Computed values

When a neutral V_{Ru} center in RuBe2H6 in R-3, no. 148 (Ru-rich) is calculated with r2SCANh, the defect formation energy is 2.5 eV.
We ran DFT (r2SCAN) on a neutral O vacancy in SrLaHfIrO6 in Pc (O-rich) and found that its defect formation energy is 4.6 eV.